Computed values

formula & case & functional & remark & transition-state energy referenced to the reactants at infinite separation [eV] & activation barrier from the adsorbed state [eV] & transition-state energy difference between the inhibited and uninhibited surfaces (inhibited − uninhibited, each at its best site) [eV] \\
\hline
methylated amorphous SiO2 (a model of SiOCH), with 2.8 Si-CH3 and 1.4 OH per nm² & reaction O-H* + AlCl3 → O-AlCl2* + HCl at a full inhibitor layer of (dimethylamino)trimethylsilane (bound by SiMe3(NMe2) + H* → SiC3H9* + C2H7N; 0.7 per nm²), 1.45 nm² cell & HSE06-D3(BJ)//r2SCAN+rVV10 & not checked against measurements; from a constrained structure, not a true saddle; one patch of a glass that a learned potential made; the slab may have a lower form & 0.64 & 1.89 & 1.35 \\